## Te-doped AlN (P63mc, 6.25% of N sites substituted, 3.0×10²¹ cm⁻³), periodic dopants in charge state q = 0, undoped lattice parameters from r2SCAN, w/o SOC
LAK on r2SCAN geometries results
remark: not checked against measurements; the structure may be peculiar to so small a cell
calculated ε̄_p(min) − EV of the in-gap Te p level, minority spin: 0.91 eV
calculated minimum energy of the minority-spin Te p impurity band in the band gap, measured from the valence-band edge: 0.59 eV
calculated top of the minority-spin Te p impurity band in the band gap, measured from the valence band maximum: 1.40 eV
filling fraction of the minority-spin Te p state in the bandgap: 100 %
fraction of the minority-spin Te p in-gap state localized on Te: 47 %